Simulation summary

Crystal & Case & Method & Remark & Binding energy E$_b$ of the tungsten 4f7/2 level with respect to the Fermi energy after calibration to one experimental line [eV] & ΔBE(W 4f7/2) vs. the substrate peak [eV] & ΔBE_initial(W 4f7/2) vs. substrate peak [eV] & Final-state relaxation term in BE(W 4f7/2) − BE(substrate W 4f7/2) [eV] \\
\hline
bare W(110) & surface W atom (bonded to 10 W, and to C of the adsorbate; level with the adsorbate-free surface's top heavy atom; one of 2 alike) beside the adsorbed product of the step AlMe3 → AlMe2* + Me*, coverage 0.88 per nm² & r2SCAN ΔSCF on r2SCAN+rVV10 geometries & its lab check passed, but had no case like this; the product may have lower forms & 31.20 & -0.19 & -0.08 & -0.11 \\